Computed values

Ba2SrPb3O9 [Pm]; GGA-PBEsol; average DOS within approximately ±0.4 eV of the Fermi level 0.416 states/eV per atom